DFT results

crystal  case  functional  remark  ΔE_rxn (species adsorbed separately) [eV]
elementary step O2* → 2O* on Ru(0001) with an O precoverage of 5.9 × 10¹⁴ atoms/cm²  supercell area of 1.02 nm²  rev-vdW-DF2  not checked against measurements  -2.81